Computed values

Crystal & Symmetry & Theory & Remark & Result \\
\hline
HfVSi2O7 & C2 & BEEF-vdW & - & volume 12.0 A^3/atom \\
InAlPSb & P-4m2 & HSE06 & - & calculated lowest direct band-gap energy E_dir 0.866 eV \\
Na2LiNb3O6 & Cm & r²SCAN+D3(BJ)-ATM & doubtful: it includes the strain energy of another functional's geometry & excess enthalpy over a mechanical mixture of R3m LiNbO2 and R3m NaNbO2 19.41 meV per atom \\
FeCu2In4 & I4/mmm & PBEsol & not the ground state; without LO-TO splitting & highest Γ-point phonon frequency 222 1/cm \\